Simulation summary

formula & system & functional & remark & energy relative to the wurtzite phase [meV per formula unit] \\
\hline
sphalerite-type AlN with B occupying 2.08% of the cation sublattice & zero stress, one Al47BN48 special quasirandom structure (SQS) & GGA-PBEsol & not checked against measurements & 43.7 \\
cubic zinc-blende GaN with 4.17% of the cations substituted by Ca and 4.17% by Hf & zero stress, one Ga44Ca2Hf2N48 special quasirandom structure (SQS) & DFT-LDA & not checked against measurements & 30.1 \\
rock salt GaN with Yb on 8.33% of the cation sites & stress-free, one quasi-random Ga44Yb4N48 cell & GGA-PBEsol & the same calculation in r2SCAN+rVV10 missed its lab check & 711.5 \\
GaN in the zinc blende structure with calcium occupying 12.5% of the cation sites and compensating vacancies at 4.17% of the nitrogen sites & zero stress, one Ga42Ca6N46 special quasirandom structure (SQS) & HSE06 on r²SCAN+rVV10 geometries & not checked against measurements & 43.1 \\
zinc blende Al0.75Sc0.25N with Zr on 6.25% of the cation sites and compensating vacancies on 2.08% of the cation sites & stress-free, one quasi-random Al32Sc12Zr3N48 cell & r²SCAN+rVV10 & not checked against measurements & 137.7 \\
layered hexagonal (held flat) AlN with Zr on 12.5% of the cation sites and compensating vacancies on 4.17% of the cation sites & stress-free, one quasi-random Al40Zr6N48 cell & DFT-LDA & not checked against measurements & 108.7 \\
sphalerite-type Ga0.75Sc0.25N with Lu occupying 8.33% of the cation sublattice & zero stress, one Ga32Sc12Lu4N48 special quasirandom structure (SQS) & DFT-LDA & not checked against measurements & 63.1 \\
rock salt AlN with Sc on 41.7% of the cation sites & stress-free, one quasi-random Al28Sc20N48 cell & DFT-LDA & the same calculation in r2SCAN+rVV10 missed its lab check & -107.8 \\